gaseous GaI3 / PBE0-D3(BJ) / Ga-I internuclear separation (center-ligand) 2.462 Å / partial charge on the central Ga from IAO population analysis 0.28 e / Bader charge of the central Ga atom 1.08 e